Formula; Symmetry; Method; Result
Cr(O2)F4; P-1, no. 2; r²SCAN+rVV10; "energy above hull (E_hull) 63 meV per atom; E_coh 3.77 eV/atom; density 2.92 g cm⁻³"
BaMgCuSn2 intermetallic; I-4m2, no. 119; r²SCAN; calculated energy band gap 0.00 eV
Nd2TeS2; P-3m1, no. 164; r²SCAN+rVV10; "bulk/shear modulus ratio 2.53; speed of longitudinal sound waves 4.18 km/s; transverse sound velocity 2.13 km/s; average sound velocity 2.38 km/s; Debye temperature 232 K; theoretical minimum κ_L 0.50 W/(m·K)"
RbUO3F; P21/m, no. 11; r²SCAN shifted to the HSE06 gap + spin-orbit coupling; "direct absorption onset at α = 1 μm⁻¹ 3.45 eV; calculated E_onset − E_g 0.03 eV; direct absorption onset at α = 10 μm⁻¹ 3.87 eV; optical absorption coefficient for vertical transitions at a wavelength of 589 nm 0.00 per μm; η_max of an ideal 0.5 μm thick solar cell (direct transitions only) 1.3 %"